Simulation summary

r2SCAN meta-GGA run on In2NbTi3C2 (P3m1) finished: 5p orbital population per In atom (occupied states) = 2.3, barycentre of the filled part of the In 5p band referenced to the Fermi energy = -2.91 eV, 2p orbital population per C atom (occupied states) = 3.3, barycentre of the filled part of the C 2p band referenced to the Fermi energy = -3.71 eV
r2SCAN meta-GGA run on MoEuO4Br (P-1) finished: atomic volume = 18.6 Å3/atom
r2SCAN meta-GGA run on AlZn4Mg (F-43m) finished: unscreened plasma energy of the conduction electrons = 7.97 eV, lowest-energy plasmon = 12.72 eV, Q_LSP (−ε′/ε″) at 633 nm = 2.1, solar absorptance of an opaque sample = 13 %, visible light transmittance of a 10 nm film = 13 %, absorptive part ε_2 of the interband dielectric function averaged from 800 to 2500 nm = 106
r2SCAN meta-GGA run on Na4Al3TaP6O24 (P1) finished: formation energy from the elements = -2.72 eV atom⁻¹
r2SCAN+rVV10 run on AmCsSe2 (R-3m) finished: plasma frequency ω_p = 1.43 eV, Fermi velocity v_F (rms) = 1.93 ×10⁵ m/s, ρ_0 × λ = 54.6 ×10⁻¹⁶ Ω m², min. plasma freq. = 0.39 eV, maximum plasma energy ħω_p = 1.73 eV, ρ × λ (best axis) = 38.6 ×10⁻¹⁶ Ω m²
r2SCAN meta-GGA run on Ag6LaSr5 (Immm) finished: absorption cross section per unit volume of a small sphere in water from 400 to 700 nm = 32 μm²/μm³, absorption cross section per unit volume of a small sphere in water from 700 to 1350 nm = 13 μm²/μm³
r2SCAN+U run on LiAc3Cr2O9 (C2) finished: elastic modulus c44 = 86.8 GPa, elastic modulus c55 = 84.1 GPa, elastic modulus c66 = 99.5 GPa, elastic modulus c15 = -10.2 GPa, elastic modulus c25 = 10.9 GPa, elastic modulus c35 = -2.2 GPa
r2SCAN+rVV10 run on C10H10AgF6N4PS (P21212) finished: mass density = 2.30 g/cm³
r2SCAN shifted to the HSE06 gap run on TaBi2YO7 (Imma) finished: refractive index in the long-wavelength limit = 2.34, high-frequency dielectric constant = 5.46, index of refraction at 589 nm = 2.44, birefringence Δn at long wavelengths = 0.067, 589 nm birefringence = 0.072, reciprocal dispersive power = 18
r2SCAN+rVV10 run on C10H8CdCl2N2 (C2/c) finished: zz component of the Cl electric-field-gradient tensor in its principal axis system = -6.42 ×10²¹ V/m², Cl-site field-gradient asymmetry parameter = 0.69, absolute value of the nuclear quadrupole coupling constant of chlorine = 12.7 MHz, position of the highest-frequency peak in the chlorine NQR spectrum = 6.82 MHz
r2SCAN meta-GGA run on Rh4Ir3Cu (C2/m) finished: ε_2 at 0.5 eV excluding the intraband (Drude) term = 202, ε_2 at 0.75 eV excluding the intraband (Drude) term = 185, ε_2 at 1 eV excluding the intraband (Drude) term = 158, ε_2 at 1.25 eV excluding the intraband (Drude) term = 100, ε_2 at 1.5 eV excluding the intraband (Drude) term = 65, ε_2 at 2 eV excluding the intraband (Drude) term = 37
r2SCAN with spin–orbit coupling run on PtBaGeO6 (P312) (remark: may be wrong, to judge by measurements) finished: magnetocrystalline anisotropy constant = -47.3 MJ/m³, magneto-crystalline anisotropy energy E_MCA = -39 meV per magnetic atom
r2SCAN+rVV10 shifted to the HSE06 gap run on C3H3F3N4 (P2_1/c) finished: absorption threshold for vertical transitions at α = 1 μm⁻¹ = 5.54 eV, theoretical absorption threshold measured from the band-gap energy = 0.13 eV, absorption threshold for vertical transitions at α = 10 μm⁻¹ = 5.71 eV, direct optical absorption coefficient α at λ = 589 nm = 0.00 per μm, theoretical maximum power conversion efficiency of a 0.5 μm thick solar cell from direct absorption = 0.0 %
r2SCAN+U run on AgCo(SeO4)2 (C2/m) finished: electron effective mass m* = 1.90 mₑ
r2SCAN shifted to the HSE06 gap run on GdCs3F6 (I4/m) finished: absorption threshold for vertical transitions at α = 1 μm⁻¹ = 8.66 eV, theoretical absorption threshold measured from the band-gap energy = 0.91 eV, absorption threshold for vertical transitions at α = 10 μm⁻¹ = 9.14 eV, direct optical absorption coefficient α at λ = 589 nm = 0.00 per μm, theoretical maximum power conversion efficiency of a 0.5 μm thick solar cell from direct absorption = 0.0 %
r2SCAN with spin–orbit coupling run on Ga4Mn3LaO12 (Im-3) finished: orbital contribution to the Mn magnetic moment with spins oriented along the a axis = -0.010 μ_B